Relaxed structures from a DFT study of interstitial H near the interface of Si3N4 on Si(111)

They can include metastable forms and reference structures, such as a clean host or a free molecule. Learned potentials proposed many of the starting structures, and made any amorphous part.

A periodic cell (H26N83Si172, charge -1), relaxed in r2SCAN:
281
Lattice="11.5491 0 0 0 13.3358 0 -0.9832 0.6514 26.3475" pbc="T T T"
Si 1.613 3.392 0.499
Si 7.432 6.516 0.458
Si 11.142 6.69 0.474
Si 3.617 6.929 0.573
Si 11.226 0.309 0.737
Si 5.278 3.605 0.711
Si 1.789 10.189 0.665
Si 5.69 10.212 0.722
Si 3.496 0.192 0.774
Si 9.325 10.239 0.94
Si 9.347 3.389 1
Si 7.494 0.184 1.153
Si 1.644 5.693 1.185
Si 11.325 9.001 1.289
Si 7.475 8.858 1.404
Si 5.447 5.768 1.533
Si 3.687 9.103 1.464
Si 1.582 12.404 1.5
Si 3.487 2.388 1.579
Si 7.263 2.479 1.612
Si 9.323 5.665 1.596
Si 5.465 12.413 1.55
Si 11.326 2.412 1.724
Si 9.436 12.424 1.821
Si 1.673 5.699 3.674
Si 11.328 9.027 3.739
Si 7.453 8.993 3.809
Si 3.639 9.062 3.826
Si 3.559 2.397 3.924
Si 9.354 5.747 3.934
Si 5.516 5.756 3.896
Si 1.625 12.399 3.87
Si 5.494 12.41 3.889
Si 7.386 2.429 3.951
Si 11.311 2.393 4.034
Si 9.428 12.399 4.103
Si 1.694 7.913 4.539
Si 3.57 4.628 4.636
Si 3.574 11.284 4.609
Si 7.427 11.257 4.616
Si 1.675 1.26 4.747
Si 5.485 1.288 4.711
Si 7.427 4.636 4.712
Si 11.313 4.642 4.651
Si 5.528 7.962 4.68
Si 9.399 7.989 4.662
Si 11.325 11.217 4.708
Si 9.334 1.315 4.75
H 9.417 10.099 5.693
Si 1.686 7.912 6.936
Si -0.245 4.599 7.019
Si 3.593 4.618 7.024
Si 9.372 7.859 7.018
Si 5.527 7.963 7.036
Si -0.181 11.317 7.04
Si 3.598 11.267 6.954
Si 7.379 11.313 6.984
Si 1.692 1.283 7.093
Si 5.506 1.289 7.062
Si 9.341 1.282 7.103
Si 7.436 4.601 7.057
Si 9.367 10.163 7.41
Si 1.704 10.147 7.726
Si 1.669 3.516 7.848
Si -0.228 6.8 7.778
Si 3.607 6.825 7.803
Si 7.423 6.809 7.816
Si 5.5 10.197 7.81
Si 3.61 13.461 7.799
Si -0.244 0.202 7.859
Si 5.523 3.507 7.86
Si 9.361 3.497 7.865
Si 7.397 13.502 7.882
Si 9.346 10.189 9.867
Si 1.686 10.171 10.047
Si -0.227 6.827 10.119
Si 3.633 13.46 10.134
Si 1.647 3.522 10.226
Si 5.57 3.512 10.249
Si 9.348 3.482 10.244
Si 3.629 6.788 10.174
Si 7.414 6.836 10.158
Si 5.504 10.182 10.17
Si -0.261 13.552 10.224
Si 7.412 13.484 10.271
Si -0.289 9.1 10.685
Si 3.611 2.358 10.831
Si 3.56 9.026 10.841
Si 7.483 9.087 10.812
Si 9.358 5.742 10.872
Si 9.375 12.328 10.858
Si 1.692 12.391 10.872
Si 1.685 5.757 11.015
Si -0.279 2.443 11.121
Si 5.55 5.725 11.117
Si 5.478 12.36 11.113
Si 7.448 2.349 11.168
Si -0.278 9.084 12.978
Si 3.606 2.352 13.127
Si 7.406 9.085 13.134
Si 9.358 5.809 13.192
Si 3.481 9.044 13.151
Si 9.386 12.341 13.184
Si 1.675 12.45 13.209
Si 1.779 5.806 13.402
Si 7.472 2.31 13.644
Si -0.296 2.572 13.553
Si 5.596 5.736 13.56
Si 5.408 12.317 13.554
Si 9.368 8.054 13.869
Si -0.199 11.251 13.88
Si 1.664 1.363 14.026
Si 5.445 8.096 13.996
Si 7.46 11.244 14.017
Si 3.644 4.481 14.088
Si 1.526 8.066 14.064
Si -0.25 5.036 14.203
Si 3.392 11.124 14.171
Si 9.538 1.06 14.284
Si 5.316 1.212 14.334
Si 7.639 4.66 14.343
H 7.647 11.039 15.489
N 9.68 8.228 15.591
N 5.399 8.71 15.62
N 0.15 11.22 15.625
N 1.948 1.453 15.739
N 3.529 3.877 15.693
H 7.102 2.148 15.792
N -0.541 5.875 15.825
N 1.038 8.433 15.795
N 3.004 10.457 15.817
N 9.854 13.585 15.852
N 8.095 4.813 16.044
H 9.372 9.122 15.963
N 4.775 1.231 16.071
H 6.164 8.384 16.207
Si 3.337 2.24 16.312
Si -0.423 7.62 16.308
Si 1.332 10.107 16.319
H 1.535 0.77 16.379
Si 9.724 5.01 16.641
Si 4.308 9.574 16.623
H -0.3 3.167 16.654
Si -0.58 12.397 16.652
N 7.156 2.25 16.806
N 10.28 3.388 16.852
Si 8.771 13.361 17.19
Si 7.106 3.942 17.264
Si 4.026 4.393 17.278
N 7.049 13.012 17.262
Si 5.945 1.152 17.37
N 5.631 4.616 17.514
H 3.232 7.63 17.506
H 8.193 7.854 17.538
H 3.52 12.429 17.573
H 1.993 5.429 17.67
N 5.225 10.572 17.674
N 9.676 11.907 17.661
N 0.653 13.054 17.729
N 3.668 8.505 17.789
N 3.253 2.872 17.894
N 2.933 5.528 18.038
N 10.845 8.158 18.046
N 1.002 10.4 18.023
Si 6.619 11.504 18.031
H 0.314 0.556 18.197
N 9.587 5.803 18.169
Si 9.649 2.715 18.284
N 9.391 1.04 18.429
Si 9.285 7.429 18.404
N 7.856 10.359 18.529
N 3.226 12.162 18.507
N 8.174 3.608 18.644
Si 1.56 11.937 18.708
H 10.112 5.377 18.925
N 5.136 1.433 19.015
Si 0.094 9.338 19.039
Si 9.252 11.214 19.134
H 0.162 3.51 19.159
Si 4.46 11.156 19.172
Si 4.443 8.375 19.298
N -0.593 2.894 19.434
N 6.136 8.113 19.37
H 7.339 1.068 19.541
Si 3.761 2.551 19.453
N 5.893 12.068 19.477
Si 3.078 5.573 19.748
Si 7.351 9.254 19.679
Si 8.7 0.666 19.939
H 1.644 1.704 19.92
N 8.485 7.777 19.998
N 10.352 10.158 20.007
N 3.715 7.119 20.148
Si 7.794 4.179 20.175
Si 5.589 13.584 20.168
N 4.064 4.155 20.275
N 6.608 5.414 20.288
N 4.135 9.813 20.261
N 8.602 12.328 20.31
N 1.19 8.999 20.357
N 1.511 11.968 20.443
N 2.44 1.972 20.494
N 1.525 6.106 20.536
Si 6.835 7.013 20.472
Si 2.208 7.685 20.832
H 9.09 7.881 20.821
N 9.287 4.522 20.938
Si 10.38 3.157 21.009
N 9.177 1.813 21.154
N 6.777 3.237 21.235
Si 5.508 4.411 21.225
N 7.207 9.937 21.215
N 4.378 12.958 21.265
Si 1.368 10.49 21.373
N 6.577 0.652 21.566
Si 2.775 12.512 21.62
Si 7.748 11.551 21.713
N 0.344 3.912 21.789
Si 10.22 10.105 21.787
Si 0.669 5.573 21.91
Si 7.616 1.959 21.973
Si 3.777 9.648 22.034
N 6.535 7.357 22.143
Si 2.073 1.958 22.208
N 2.75 10.935 22.336
N 2.74 8.257 22.376
Si 9.43 5.04 22.528
N -0.835 6.208 22.526
Si 6.61 8.977 22.549
N 0.156 10.441 22.52
N 9.127 11.172 22.601
Si 5.495 13.139 22.572
N 9.616 8.7 22.757
N 2.428 13.674 22.77
N 5.187 4.993 22.867
N 6.538 11.893 23.008
H 2.614 5.486 23.108
N 5.086 9.553 23.066
N 0.599 1.916 23.191
N 3.336 2.695 23.242
N 8.058 5.51 23.324
N 1.694 5.888 23.288
N 9.954 3.613 23.403
Si 6.46 6.116 23.393
Si 0.104 3.522 23.494
N 7.819 1.901 23.667
Si 10.49 7.479 23.656
Si 1.985 7.548 23.779
Si 8.914 9.927 23.795
Si 3.302 1.078 24.03
Si 4.393 3.857 24.001
N 4.968 13.912 24.01
N 0.435 8.213 24.131
N 7.296 9.536 24.082
Si 5.951 10.658 24.076
Si 0.204 9.952 24.182
Si 6.363 1.53 24.562
Si 9.128 2.669 24.589
Si 0.588 1.706 24.903
N 5.611 2.992 24.863
N 10.184 10.17 24.902
Si 8.355 5.706 25.011
H 3.919 7.972 24.973
H 2.049 11.187 24.981
N 9.686 6.879 25.13
N 0.638 3.488 25.164
H 6.291 3.667 25.211
N 6.73 6.455 25.153
N 2.972 7.664 25.174
H 4.955 12.259 25.225
H 3.34 5.549 25.325
N 1.144 10.837 25.272
H 10.141 11.085 25.334
N 2.169 0.997 25.381
N 10.352 1.467 25.351
N 3.87 4.688 25.392
N 5.059 11.255 25.378
N 8.542 4.035 25.595
H 7.682 13.335 25.606
H 8.154 11.28 25.848
N 7.074 0.766 25.864

A periodic cell (H26N83Si172, net moment 1 μB), relaxed in r2SCAN:
281
Lattice="11.5491 0 0 0 13.3358 0 -0.9832 0.6514 26.3475" pbc="T T T"
Si 1.615 3.392 0.492
Si 7.432 6.511 0.454
Si 11.143 6.688 0.467
Si 3.618 6.928 0.565
Si 11.226 0.312 0.733
Si 5.279 3.603 0.703
Si 1.79 10.185 0.66
Si 5.691 10.211 0.719
Si 3.496 0.192 0.769
Si 9.323 10.239 0.934
Si 9.346 3.386 0.996
Si 7.496 0.185 1.148
Si 1.645 5.693 1.177
Si 11.32 9.003 1.275
Si 7.478 8.859 1.402
Si 5.446 5.766 1.526
Si 3.688 9.102 1.457
Si 1.58 12.401 1.489
Si 5.467 12.413 1.542
Si 3.488 2.389 1.572
Si 7.262 2.478 1.605
Si 9.325 5.664 1.588
Si 11.327 2.414 1.717
Si 9.436 12.421 1.815
Si 1.673 5.699 3.664
Si 11.324 9.025 3.737
Si 7.455 8.991 3.811
Si 3.639 9.059 3.817
Si 3.56 2.401 3.915
Si 7.386 2.424 3.943
Si 9.354 5.713 3.922
Si 5.516 5.756 3.888
Si 1.638 12.407 3.856
Si 5.485 12.418 3.88
Si 11.309 2.386 4.026
Si 9.427 12.396 4.099
Si 1.694 7.912 4.536
Si 3.568 4.631 4.632
Si 11.32 4.634 4.649
Si 9.4 7.94 4.638
Si 3.574 11.28 4.605
Si 7.411 11.265 4.617
Si 1.676 1.264 4.743
Si 5.483 1.294 4.708
Si 9.332 1.313 4.75
Si 7.419 4.629 4.71
Si 5.526 7.961 4.678
Si 11.347 11.23 4.701
H 9.4 10.154 5.93
Si 1.693 7.913 6.93
Si 3.595 11.282 6.949
Si -0.249 4.602 7.015
Si 3.591 4.615 7.019
Si 9.377 7.871 7.003
Si 5.518 7.961 7.031
Si -0.174 11.316 7.042
Si 7.363 11.318 6.993
Si 1.691 1.284 7.088
Si 5.505 1.299 7.057
Si 9.339 1.288 7.099
Si 7.44 4.608 7.053
Si 9.359 10.176 7.552
Si 1.71 10.144 7.728
Si 1.663 3.518 7.849
Si -0.221 6.809 7.772
Si 3.605 6.819 7.805
Si 7.42 6.821 7.807
Si 5.484 10.189 7.812
Si 3.611 13.471 7.802
Si -0.25 0.208 7.857
Si 5.524 3.517 7.862
Si 9.36 3.502 7.867
Si 7.396 13.514 7.882
Si 1.7 10.18 10.046
Si 9.355 10.184 9.99
Si -0.226 6.813 10.114
Si 7.415 6.825 10.15
Si 3.635 13.465 10.135
Si 1.649 3.521 10.226
Si 9.348 3.481 10.244
Si 3.629 6.786 10.174
Si 5.492 10.191 10.17
Si -0.249 13.561 10.221
Si 5.57 3.514 10.25
Si 7.399 13.493 10.269
Si -0.253 9.08 10.694
Si 3.612 2.361 10.834
Si 3.561 9.022 10.846
Si 7.451 9.07 10.816
Si 9.358 5.74 10.876
Si 1.696 12.396 10.878
Si 9.374 12.367 10.864
Si 1.688 5.754 11.017
Si -0.277 2.449 11.126
Si 5.548 5.724 11.118
Si 5.474 12.364 11.121
Si 7.447 2.355 11.173
Si -0.278 9.086 12.987
Si 3.606 2.353 13.129
Si 7.406 9.087 13.14
Si 9.358 5.808 13.194
Si 3.479 9.046 13.155
Si 9.386 12.342 13.192
Si 1.677 12.454 13.213
Si 1.778 5.806 13.404
Si 7.471 2.31 13.648
Si -0.295 2.576 13.558
Si 5.598 5.736 13.562
Si 5.406 12.32 13.56
Si 9.367 8.052 13.869
Si -0.195 11.254 13.882
Si 1.665 1.367 14.03
Si 5.441 8.094 13.998
Si 7.457 11.247 14.017
Si 3.644 4.481 14.091
Si 1.528 8.064 14.069
Si -0.251 5.038 14.206
Si 3.392 11.125 14.175
Si 9.538 1.066 14.289
Si 5.315 1.215 14.338
Si 7.639 4.66 14.347
H 7.653 11.036 15.485
N 9.681 8.231 15.587
N 5.401 8.709 15.618
N 0.152 11.222 15.622
N 1.949 1.452 15.74
N 3.528 3.876 15.692
H 7.094 2.149 15.791
N -0.543 5.876 15.822
N 1.037 8.434 15.792
N 3.005 10.455 15.816
N 9.851 13.581 15.847
N 8.095 4.814 16.043
H 9.367 9.122 15.963
N 4.775 1.231 16.07
H 6.16 8.373 16.209
Si 3.337 2.24 16.315
Si -0.424 7.621 16.31
Si 1.333 10.108 16.321
H 1.534 0.77 16.381
Si 9.724 5.009 16.642
Si 4.31 9.573 16.625
H -0.297 3.171 16.66
Si -0.579 12.396 16.654
N 7.155 2.25 16.804
N 10.279 3.385 16.844
Si 8.769 13.358 17.189
Si 7.104 3.941 17.264
Si 4.025 4.394 17.278
N 7.048 13.01 17.259
Si 5.945 1.15 17.372
N 5.631 4.619 17.507
H 3.233 7.627 17.505
H 8.194 7.847 17.536
H 3.522 12.432 17.573
H 1.991 5.425 17.671
N 5.226 10.572 17.673
N 9.675 11.905 17.658
N 0.654 13.055 17.728
N 3.669 8.502 17.787
N 3.255 2.872 17.894
N 2.932 5.528 18.036
N 10.845 8.158 18.044
N 1.001 10.401 18.022
Si 6.619 11.503 18.032
H 0.314 0.557 18.196
N 9.592 5.801 18.169
Si 9.648 2.713 18.279
N 9.391 1.039 18.424
Si 9.285 7.426 18.406
N 7.857 10.358 18.527
N 3.226 12.162 18.507
N 8.174 3.607 18.641
Si 1.561 11.938 18.709
H 10.122 5.376 18.922
N 5.136 1.432 19.014
Si 0.094 9.338 19.039
H 0.166 3.505 19.15
Si 9.252 11.212 19.133
Si 4.46 11.156 19.173
Si 4.444 8.374 19.298
N -0.593 2.894 19.425
N 6.137 8.113 19.368
H 7.342 1.068 19.541
Si 3.762 2.55 19.453
N 5.894 12.067 19.477
Si 3.078 5.572 19.747
Si 7.352 9.254 19.679
Si 8.703 0.665 19.938
H 1.648 1.693 19.919
N 8.486 7.776 19.998
N 10.353 10.156 20.005
N 3.715 7.118 20.147
Si 7.794 4.178 20.173
Si 5.59 13.583 20.168
N 4.064 4.154 20.273
N 6.608 5.413 20.285
N 4.135 9.812 20.26
N 8.604 12.327 20.309
N 1.19 8.998 20.355
N 1.511 11.967 20.443
N 2.441 1.97 20.492
N 1.525 6.106 20.533
Si 6.835 7.012 20.47
Si 2.208 7.684 20.83
H 9.09 7.878 20.821
N 9.288 4.521 20.935
Si 10.382 3.157 20.999
N 9.179 1.813 21.151
N 6.777 3.236 21.232
Si 5.508 4.41 21.221
N 7.208 9.937 21.216
N 4.379 12.957 21.265
Si 1.368 10.488 21.372
N 6.579 0.651 21.566
Si 2.776 12.51 21.619
Si 7.749 11.551 21.713
N 0.342 3.911 21.785
Si 10.22 10.104 21.785
Si 0.668 5.572 21.905
Si 7.618 1.958 21.969
Si 3.777 9.646 22.033
N 6.534 7.356 22.141
Si 2.074 1.955 22.206
N 2.75 10.933 22.336
N 2.739 8.255 22.375
Si 9.43 5.039 22.524
N -0.836 6.207 22.523
Si 6.611 8.977 22.548
N 0.156 10.439 22.519
N 9.129 11.172 22.602
Si 5.497 13.138 22.571
N 9.616 8.7 22.758
N 2.428 13.672 22.77
N 5.188 4.99 22.866
N 6.54 11.893 23.01
H 2.612 5.484 23.105
N 5.086 9.552 23.067
N 0.599 1.915 23.189
N 3.336 2.693 23.242
N 8.057 5.509 23.32
N 1.692 5.885 23.286
N 9.955 3.618 23.407
Si 6.458 6.115 23.387
Si 0.103 3.522 23.489
N 7.819 1.903 23.666
Si 10.49 7.478 23.651
Si 1.983 7.546 23.775
Si 8.914 9.926 23.794
Si 3.304 1.076 24.026
Si 4.394 3.854 23.998
N 4.969 13.91 24.011
N 0.433 8.211 24.134
N 7.296 9.535 24.084
Si 5.952 10.656 24.074
Si 0.204 9.95 24.179
Si 6.364 1.53 24.56
Si 9.127 2.67 24.586
Si 0.589 1.705 24.898
N 5.61 2.991 24.867
N 10.183 10.173 24.907
Si 8.355 5.705 25.003
H 3.918 7.973 24.966
H 2.049 11.186 24.977
N 9.685 6.878 25.129
N 0.639 3.486 25.162
H 6.294 3.667 25.205
N 6.731 6.454 25.152
N 2.973 7.663 25.17
H 4.951 12.256 25.222
H 3.342 5.551 25.318
N 1.146 10.835 25.27
H 10.143 11.101 25.312
N 2.168 0.995 25.38
N 10.352 1.467 25.351
N 3.869 4.689 25.389
N 5.063 11.253 25.38
N 8.54 4.036 25.594
H 7.675 13.326 25.6
H 8.147 11.278 25.844
N 7.078 0.765 25.862

A periodic cell (H26N83Si172, charge -1), relaxed in r2SCAN:
281
Lattice="11.5491 0 0 0 13.3358 0 -0.9832 0.6514 26.3475" pbc="T T T"
Si 1.612 3.387 0.498
Si 7.427 6.512 0.46
Si 11.145 6.686 0.472
Si 3.613 6.926 0.572
Si 11.222 0.306 0.736
Si 5.275 3.601 0.712
Si 1.784 10.182 0.671
Si 5.683 10.209 0.72
Si 3.494 0.185 0.777
Si 9.321 10.238 0.932
Si 9.345 3.386 1.002
Si 7.496 0.184 1.148
Si 1.643 5.683 1.183
Si 11.314 8.995 1.286
Si 7.472 8.859 1.397
Si 5.442 5.763 1.533
Si 3.684 9.098 1.47
Si 1.575 12.399 1.506
Si 5.473 12.412 1.547
Si 3.485 2.382 1.58
Si 7.261 2.477 1.613
Si 9.323 5.667 1.595
Si 11.323 2.408 1.724
Si 9.432 12.419 1.816
Si 1.672 5.695 3.664
Si 11.328 9.009 3.735
Si 7.447 8.988 3.802
Si 3.63 9.061 3.831
Si 3.563 2.391 3.925
Si 9.354 5.716 3.936
Si 5.514 5.752 3.897
Si 1.643 12.402 3.879
Si 5.493 12.409 3.888
Si 7.391 2.419 3.952
Si 11.301 2.38 4.033
Si 9.471 12.363 4.095
Si 3.565 4.622 4.633
Si 1.691 7.905 4.553
Si 9.397 7.952 4.621
Si 3.578 11.277 4.623
Si 7.439 11.26 4.597
Si 1.671 1.262 4.749
Si 5.491 1.284 4.711
Si 9.331 1.285 4.746
Si 7.421 4.627 4.716
Si 11.319 4.628 4.65
Si 5.521 7.962 4.68
Si -0.156 11.183 4.74
H 1.595 10.148 5.677
Si 1.693 7.843 6.942
Si 3.594 4.594 7.022
Si 11.285 4.598 7.018
Si 5.506 7.959 7.035
Si 9.387 7.952 6.989
Si 3.635 11.309 6.96
Si 7.406 11.271 6.973
Si 1.675 1.269 7.098
Si 5.518 1.296 7.062
Si 9.323 1.291 7.097
Si 7.443 4.635 7.06
Si 11.256 11.325 7.063
Si 1.676 10.142 7.423
Si 9.336 10.189 7.73
Si 1.653 3.509 7.848
Si -0.243 6.805 7.769
Si 3.608 6.789 7.817
Si 7.438 6.859 7.793
Si 5.503 10.189 7.81
Si 3.62 13.486 7.813
Si -0.284 0.207 7.87
Si 5.539 3.516 7.859
Si 9.348 3.499 7.862
Si 7.4 13.482 7.866
Si 1.696 10.186 9.874
Si 9.355 10.17 10.048
Si -0.234 6.826 10.114
Si 7.418 6.833 10.144
Si 3.623 13.464 10.143
Si 1.646 3.522 10.226
Si 5.567 3.512 10.248
Si 9.347 3.48 10.242
Si 3.63 6.796 10.181
Si 5.493 10.182 10.171
Si -0.249 13.554 10.232
Si 7.399 13.481 10.262
Si -0.215 9.097 10.686
Si 3.609 2.359 10.834
Si 3.523 9.048 10.809
Si 7.444 9.066 10.849
Si 9.357 5.741 10.875
Si 1.692 12.355 10.851
Si 9.373 12.364 10.883
Si 1.684 5.759 11.008
Si -0.278 2.445 11.124
Si 5.549 5.726 11.111
Si 5.47 12.359 11.113
Si 7.445 2.349 11.163
Si -0.266 9.085 12.979
Si 3.604 2.355 13.128
Si 3.475 9.051 13.128
Si 9.357 5.808 13.193
Si 7.4 9.08 13.164
Si 9.382 12.342 13.205
Si 1.674 12.448 13.192
Si 1.776 5.809 13.398
Si 7.47 2.31 13.643
Si -0.294 2.574 13.555
Si 5.595 5.736 13.555
Si 5.402 12.317 13.554
Si 9.375 8.054 13.868
Si -0.194 11.253 13.881
Si 1.665 1.359 14.023
Si 5.429 8.093 13.994
Si 7.451 11.246 14.028
Si 3.641 4.482 14.087
Si 1.532 8.068 14.067
Si -0.25 5.036 14.204
Si 3.386 11.122 14.167
Si 9.538 1.066 14.289
Si 5.314 1.213 14.334
Si 7.636 4.662 14.343
H 7.636 11.042 15.499
N 9.687 8.229 15.59
N 5.378 8.694 15.622
N 0.149 11.222 15.626
N 1.949 1.45 15.736
N 3.526 3.879 15.693
H 7.1 2.148 15.791
N -0.54 5.875 15.825
N 1.042 8.432 15.798
N 3 10.459 15.816
N 9.854 13.588 15.856
N 8.093 4.814 16.043
H 9.377 9.124 15.962
N 4.774 1.233 16.07
H 6.133 8.349 16.212
Si 3.335 2.241 16.311
Si -0.419 7.619 16.309
Si 1.331 10.108 16.32
H 1.536 0.768 16.377
Si 9.722 5.011 16.64
Si 4.301 9.574 16.623
H -0.303 3.166 16.652
Si -0.58 12.399 16.654
N 7.156 2.25 16.805
N 10.277 3.388 16.851
Si 8.77 13.362 17.192
Si 7.104 3.942 17.263
Si 4.023 4.394 17.277
N 7.047 13.013 17.263
Si 5.943 1.152 17.37
N 5.629 4.615 17.513
H 3.224 7.635 17.509
H 8.193 7.856 17.536
H 3.518 12.43 17.573
H 1.991 5.431 17.67
N 5.223 10.571 17.672
N 9.675 11.907 17.662
N 0.652 13.055 17.731
N 3.66 8.509 17.794
N 3.251 2.872 17.893
N 2.931 5.528 18.039
N 10.846 8.157 18.047
N 1 10.401 18.024
Si 6.617 11.504 18.03
H 0.315 0.559 18.197
N 9.585 5.803 18.168
Si 9.647 2.715 18.284
N 9.389 1.041 18.43
Si 9.284 7.43 18.402
N 7.855 10.36 18.529
N 3.224 12.162 18.508
N 8.172 3.608 18.644
Si 1.558 11.938 18.71
H 10.114 5.379 18.922
N 5.134 1.433 19.015
Si 0.093 9.339 19.04
Si 9.25 11.214 19.134
H 0.161 3.511 19.157
Si 4.459 11.156 19.172
Si 4.44 8.376 19.3
N -0.595 2.895 19.432
N 6.134 8.113 19.369
H 7.338 1.068 19.542
Si 3.759 2.55 19.452
N 5.892 12.068 19.477
Si 3.076 5.573 19.748
Si 7.349 9.254 19.678
Si 8.699 0.666 19.94
H 1.642 1.703 19.921
N 8.483 7.777 19.997
N 10.351 10.158 20.007
N 3.713 7.119 20.149
Si 7.792 4.179 20.175
Si 5.588 13.583 20.168
N 4.061 4.155 20.275
N 6.605 5.414 20.288
N 4.134 9.814 20.262
N 8.6 12.328 20.31
N 1.188 8.999 20.357
N 1.51 11.968 20.444
N 2.439 1.97 20.494
N 1.523 6.106 20.536
Si 6.833 7.013 20.471
Si 2.206 7.685 20.833
H 9.088 7.881 20.82
N 9.284 4.522 20.938
Si 10.379 3.158 21.007
N 9.175 1.814 21.154
N 6.774 3.237 21.233
Si 5.505 4.411 21.224
N 7.205 9.937 21.215
N 4.377 12.958 21.265
Si 1.366 10.489 21.374
N 6.575 0.652 21.566
Si 2.774 12.511 21.62
Si 7.746 11.551 21.713
N 0.341 3.912 21.79
Si 10.218 10.105 21.787
Si 0.666 5.573 21.91
Si 7.614 1.96 21.971
Si 3.775 9.647 22.034
N 6.533 7.356 22.143
Si 2.072 1.955 22.209
N 2.748 10.934 22.337
N 2.738 8.256 22.377
Si 9.428 5.04 22.528
N -0.838 6.208 22.525
Si 6.609 8.977 22.549
N 0.155 10.441 22.521
N 9.125 11.172 22.6
Si 5.494 13.14 22.572
N 9.613 8.701 22.757
N 2.428 13.672 22.772
N 5.184 4.993 22.867
N 6.536 11.893 23.008
H 2.611 5.485 23.109
N 5.085 9.552 23.067
N 0.597 1.913 23.19
N 3.333 2.694 23.244
N 8.055 5.509 23.323
N 1.691 5.887 23.288
N 9.953 3.615 23.406
Si 6.457 6.115 23.392
Si 0.102 3.519 23.494
N 7.817 1.905 23.665
Si 10.487 7.48 23.655
Si 1.982 7.548 23.779
Si 8.911 9.928 23.795
Si 3.3 1.075 24.032
Si 4.39 3.856 24.002
N 4.967 13.913 24.011
N 0.432 8.213 24.131
N 7.294 9.536 24.082
Si 5.949 10.657 24.075
Si 0.202 9.952 24.183
Si 6.362 1.532 24.561
Si 9.125 2.67 24.59
Si 0.586 1.702 24.902
N 5.608 2.993 24.864
N 10.181 10.171 24.902
Si 8.353 5.706 25.008
H 3.917 7.971 24.973
H 2.048 11.181 24.989
N 9.683 6.878 25.129
N 0.637 3.482 25.164
H 6.287 3.668 25.213
N 6.728 6.454 25.153
N 2.97 7.663 25.174
H 4.955 12.259 25.227
H 3.335 5.547 25.326
N 1.141 10.835 25.276
H 10.14 11.087 25.332
N 2.166 0.991 25.383
N 10.349 1.465 25.35
N 3.866 4.687 25.393
N 5.056 11.253 25.377
N 8.54 4.037 25.596
H 7.694 13.346 25.602
H 8.146 11.274 25.84
N 7.081 0.774 25.86
